At the PBE0-D3(BJ)/SMD//B3LYP-D4 with 12 explicit outer waters level, the reaction of aqueous Ge(OH)4 with C6H8O7 to form Ge(C6H6O7)(OH)2(H2O)2 (ligand, in any protonation state: citrate) (remark: not checked against measurements, and ωB97M-V/SMD's mean absolute error on binding constants is 1.8 log units) shows a decimal logarithm of the equilibrium constant K at 25 °C of 0.8. At the ωB97M-V/SMD//B3LYP-D4 with no outer waters level, the aqueous equilibrium [TiO(H2O)5]²⁺ + NH2OH ⇌ [Ti(NH2O)(OH)(H2O)4]²⁺ + H2O (ligand, in any protonation state: hydroxylamine) (remark: not checked against measurements, and ωB97M-V/SMD's mean absolute error on binding constants is 8.1 log units) shows a decimal logarithm of the equilibrium constant K at 25 °C of 7.9 and a ΔrG° at 25 °C of -45.2 kJ mol⁻¹. According to r²SCAN-D4/SMD//B3LYP-D4 with 12 explicit outer waters, the aqueous equilibrium [VO2(H2O)4]⁺ + C2H2O4 ⇌ [VO(C2HO4)(OH)(H2O)2]⁺ + 2 H2O (ligand, in any protonation state: oxalate) (remark: not checked against measurements, and ωB97M-V/SMD's mean absolute error on binding constants is 1.8 log units; a species often fell apart among outer waters) has a decimal logarithm of the equilibrium constant K at 25 °C of 0.1. At the DLPNO-CCSD(T)/CBS//B3LYP-D4 plus ωB97M-V/SMD solvation with no outer waters level, the aqueous-phase conversion of [TeO(HO2)2(OH)3]⁻ to [TeO(HO2)3(OH)2]⁻ by H2O2 with release of H2O (ligand, in any protonation state: peroxide) (remark: not checked against measurements, and ωB97M-V/SMD's mean absolute error on binding constants is 8.1 log units) shows a decimal logarithm of the equilibrium constant K at 25 °C of -3.6. At the ωB97M-V/SMD//B3LYP-D4 with no outer waters level, the aqueous equilibrium [ReO2F3(H2O)] + HF ⇌ [ReO2F3(HF)] + H2O (remark: not checked against measurements, and ωB97M-V/SMD's mean absolute error on binding constants is 8.1 log units) shows a decimal logarithm of the equilibrium constant K at 25 °C of -7.8 and a ΔrG° at 25 °C of 44.3 kJ mol⁻¹. At the ωB97M-V/SMD//B3LYP-D4 with no outer waters level, the aqueous equilibrium [B(OH)4]⁻ + H3PO4 ⇌ [B(HPO4)(OH)2]⁻ + 2 H2O (ligand, in any protonation state: phosphate) (remark: not checked against measurements, and ωB97M-V/SMD's mean absolute error on binding constants is 8.1 log units) shows a decimal logarithm of the equilibrium constant K at 25 °C of 12.2 and a ΔrG° at 25 °C of -69.5 kJ mol⁻¹. At the ωB97M-V/C-PCM//B3LYP-D4 with no outer waters level, the aqueous-phase conversion of [VO2(OH)2]⁻ to [VO2(C3H2O4)(H2O)]⁻ by C3H4O4 with release of H2O (ligand, in any protonation state: malonate) (remark: not checked against measurements, and ωB97M-V/SMD's mean absolute error on binding constants is 8.1 log units) shows a decimal logarithm of the equilibrium constant K at 25 °C of 2.0. At the r²SCAN-D4/SMD//B3LYP-D4 with no outer waters and a literature proton hydration energy level, the aqueous equilibrium [Hf(OH)4(H2O)2] + NCS⁻ + H⁺ ⇌ [Hf(NCS)(OH)3(H2O)2] + H2O (ligand, in any protonation state: thiocyanate) (remark: not checked against measurements, and ωB97M-V/SMD's mean absolute error on binding constants is 8.1 log units) shows a decimal logarithm of the equilibrium constant K at 25 °C of 10.6. According to ωB97M-V/SMD//B3LYP-D4 with no outer waters, the aqueous conversion of [Ti(OH)4(H2O)2] and C7H5NO4 into [TiO(C7H3NO4)(H2O)3] with elimination of 2 H2O (ligand, in any protonation state: dipicolinate) (remark: not checked against measurements, and ωB97M-V/SMD's mean absolute error on binding constants is 8.1 log units) has a decimal logarithm of the equilibrium constant K at 25 °C of 15.4 and a ΔrG° at 25 °C of -88.1 kJ mol⁻¹. According to ωB97M-V/SMD//B3LYP-D4 with no outer waters, the aqueous-phase conversion of [MoOF4(OH)]⁻ to [MoOF5]⁻ by HF with release of H2O (remark: not checked against measurements, and ωB97M-V/SMD's mean absolute error on binding constants is 8.1 log units) has a decimal logarithm of the equilibrium constant K at 25 °C of 2.5 and a ΔrG° at 25 °C of -14.0 kJ mol⁻¹. At the ωB97M-V/SMD//B3LYP-D4 with 12 explicit outer waters plus a DLPNO-CCSD(T) correction found without them level, the aqueous equilibrium [Si(OH)4] + HF ⇌ [SiF(OH)3] + H2O (remark: not checked against measurements, and ωB97M-V/SMD's mean absolute error on binding constants is 1.8 log units) shows a decimal logarithm of the equilibrium constant K at 25 °C of 2.7. At the LC-ωPBE-D3(BJ)/SMD//B3LYP-D4 with no outer waters level, the reaction of [VO2(H2O)4]⁺ with C2H5NO2 in water to give [VO(C2H5NO2)(OH)2(H2O)2]⁺ and H2O (ligand, in any protonation state: glycinate) (remark: not checked against measurements, and ωB97M-V/SMD's mean absolute error on binding constants is 8.1 log units) shows a decimal logarithm of the equilibrium constant K at 25 °C of 5.0.